Q: What does r2SCAN+U give for CoO<sub>6</sub>WZn<sub>2</sub> (space group R3, #146) (at 300 K)?
A: The 3rd-order/2nd-order force ratio in percent for thermal displacements with classical statistics is 16, the percentage contribution of four-phonon processes to the scattering of heat-carrying phonons is 16 and the coherence contribution to lattice thermal conductivity in percent is 22.

Task: estimate the r2SCAN result for ZnZrF6 (space group R-3) (at 300 K).
Answer: 3rd-order/2nd-order force ratio in percent for thermal displacements with classical statistics 21, percentage contribution of four-phonon processes to the scattering of heat-carrying phonons 19 and coherence contribution to lattice thermal conductivity in percent 16